Simulation summary

r2SCAN+rVV10 gives ZB ZnO containing 8.33% sodium and 8.33% aluminum (cation basis) (unstressed, disorder represented by a single Zn40Na4Al4O48 quasirandom cell) (remark: not checked against measurements) an a-axis length of 4.548 angstrom. r2SCAN+rVV10 predicts that rock-salt MgO with 2 Ga on Mg sites and 1 Mg vacancy in a 16-formula-unit supercell (lowest-energy configuration found, zero stress, space group I4/mmm, pseudocubic axes with a ≤ b ≤ c) (remark: not checked against measurements) has a unit-cell dimension a of 4.180 angstrom, a b lattice parameter of 4.180 angstrom, a c-axis lattice constant of 4.192 angstrom and a V/Z of 18.31 Å³. LDA gives vacancy-compensated Hf-doped Al0.75Sc0.25N in the layered hexagonal phase, kept flat, with 6.25% Hf and 2.08% vacancies per cation site (epitaxially strained to the (0001) plane of the wurtzite phase at +1% biaxial strain, single Al32Sc12Hf3N48 SQS) (remark: not checked against measurements) an a-axis length of 3.291 angstrom and a c-axis lattice parameter of 4.377 angstrom. LDA predicts that rock salt ZnO with Al on 8.33% of the cation sites and compensating vacancies on 4.17% of the cation sites (stress-free, one quasi-random Zn42Al4O48 cell) has an a-axis length of 4.190 angstrom.